Computed values

## Cd2HgZnSeTe3 (Pmm2)
DFT (LDA) results
E_form: -0.34 eV per atom

## ferrous pyrophosphate (P21/c)
MS1 results
remark: doubtful: it includes the strain energy of another functional's geometry
E_form: -1.97 eV per atom

## Fe4Co3Ni (Pmmm)
PET-OMat-S (machine-learned potential) results
E_form: -0.02 eV per atom

## TiMo2SiN2 (P4mm)
DFT-r2SCAN results
E_form: -0.29 eV per atom

## HfTi4MoSi4 (P4/m)
DFT-r2SCAN results
E_form: -0.77 eV per atom

## LiBa2RuO6 (Fm-3m)
N12 results
E_form: -1.85 eV per atom

## MgRh4Al3 (I41/amd)
PET-MAD-S 1.6 (machine-learned potential) results
E_form: -1.05 eV per atom

## NiCdC6N6 (Fm-3m)
MACE-MPA-0 (machine-learned potential) results
E_form: 0.40 eV per atom

## Nb3ZrSi2Sn2 (P-6m2)
DFT-PBEsol results
E_form: -0.36 eV per atom

## Ti3Ga5 (Pmmm)
DFT-HSE06 results
remark: doubtful: it includes the strain energy of another functional's geometry
E_form: -0.49 eV per atom

## ordered PbS0.25Se0.75 (R-3m)
MS-PBEl results
E_form: -0.48 eV per atom

## W2MoS5Te (P3m1)
rVV10 results
E_form: -0.72 eV per atom

## MoPt2Cd (P4/mmm)
DFT-HSE06 results
E_form: -0.39 eV per atom

## Zr3VO (Cmcm), ferromagnetic
DFT (LDA) results
remark: doubtful: it includes the strain energy of another functional's geometry
E_form: -1.14 eV per atom

## TiTa4Mn5 (P4/mmm)
vdW-DF2 results
remark: doubtful: it includes the strain energy of another functional's geometry
E_form: -0.22 eV per atom

## Pb2BiSbTe5 (P1)
TM results
remark: doubtful: it includes the strain energy of another functional's geometry
E_form: -0.21 eV per atom

## HfZr2Ag3 (I4/mmm)
DFT-PBEsol results
E_form: -0.05 eV per atom

## CuTiN2 (Pnma)
DFT-PBEsol results
E_form: -0.70 eV per atom

## Co5Cu7 (Cmmm)
optB88-vdW results
remark: doubtful: it includes the strain energy of another functional's geometry
E_form: 0.14 eV per atom

## Y2Pt (Pnma)
PET-MAD-S 1.6 (machine-learned potential) results
E_form: -1.01 eV per atom

## Ti2ZrSe2Te4 (P3m1)
rVV10 results
E_form: -0.69 eV per atom

## Pb2Zn4SSe5 (P3m1)
PET-OMat-S (machine-learned potential) results
E_form: -0.57 eV per atom

## Zr4CoPdP2 (Pm)
optB88-vdW results
remark: doubtful: it includes the strain energy of another functional's geometry
E_form: -0.97 eV per atom

## IrNiCuAl (P4mm)
DFT-PBEsol results
E_form: -0.17 eV per atom

## TiW3Co8 (P3m1)
DFT-r2SCAN results
remark: doubtful: it includes the strain energy of another functional's geometry
E_form: 0.04 eV per atom

## Y4RuNi3 (I4/mmm)
mBEEF results
remark: doubtful: it includes the strain energy of another functional's geometry
E_form: -0.38 eV per atom

## SrVI4 (P2/m)
DFT (LDA) results
remark: doubtful: it includes the strain energy of another functional's geometry
E_form: -1.31 eV per atom

## SnCd2ZnSe4 (P1)
DFT-HSE06 results
E_form: -0.60 eV per atom

## Cu2ZnSiTe3S (Pc)
DFT-HSE06 results
E_form: -0.37 eV per atom

## InSbSeTe2 (C2)
DFT-r2SCAN results
remark: doubtful: it includes the strain energy of another functional's geometry
E_form: -0.22 eV per atom

## RbKHgSb (F-43m)
DFT-HSE06 results
remark: doubtful: it includes the strain energy of another functional's geometry
E_form: -0.25 eV per atom

## FeCo5Au2N2 (I4/mmm)
DFT-r2SCAN results
remark: doubtful
E_form: -0.04 eV per atom